Ag3BiCd2O6 (space group C2/m) | DFT (r2SCAN) | elastic constant C11 135 GPa | elastic constant C12 67.5 GPa | elastic constant C13 76.0 GPa | elastic constant C22 131 GPa | elastic constant C23 70.9 GPa | elastic constant C33 287 GPa
Nb2AuAl3 (space group P6_3/mmc) | DFT (r2SCAN) | lightness (L*) 79 | a* coordinate in CIELAB color space -1 | CIE 1976 b* coordinate 1 | metric chroma C*_ab 2
SrCaCuGe2Si (space group Fmmm) | DFT (r2SCAN) | free-carrier plasma frequency 1.96 eV | RMS Fermi velocity 4.60 ×10⁵ m/s | bulk resistivity × electron mean free path 60.7 ×10⁻¹⁶ Ω m² | minimum plasma frequency 1.47 eV | plasma frequency along the direction where it is highest 2.33 eV | resistivity scaling figure of merit ρλ for the best axis 42.9 ×10⁻¹⁶ Ω m²
K3CuO3 (space group P-1) | DFT (r2SCAN) | atomic volume 17.0 Å³/atom